DFT-HSE06 run on HgW6O18 in P6, temperature: 300 finished: κL along the highest-κL direction (BTE, HSE06, 300 K) = 8.75 W/m·K, Tr(κL)/3 of the isotope-pure crystal at 300 K from the phonon Boltzmann equation with HSE06 = 5.03 W/m·K, proportion of heat-carrying phonon scattering due to 4-phonon interactions at 300 K (Peierls-Boltzmann equation, HSE06 hybrid functional) = 4.9 %, phonon mean free path at which the normalized cumulative κL reaches 0.5 (BTE with HSE06, T = 300 K) = 12.5 nm, a-axis lattice thermal conductivity at 300 K (BTE, HSE06) = 3.13 W/m·K, lattice thermal conductivity along the b axis at 300 K from the Boltzmann transport equation with HSE06 = 3.13 W/m·K